{"compound": "CH₃O adsorbed on the η2-phase CuAl (001) surface, Al/Cu-terminated, in the b < c < a cell setting", "system": "1.23 nm² surface supercell", "method": "rev-vdW-DF2", "remark": "the surface itself rearranges; may be far too high, as forms that rebuild the surface were set aside", "work function at a coverage of 8.9 per nm² [eV]": 2.79, "q_Bader per adsorbate (average, 8.9 nm⁻²) [e]": -0.88, "work function at a coverage of 9.7 per nm² [eV]": 3.06, "q_Bader per adsorbate (average, 9.7 nm⁻²) [e]": -0.88}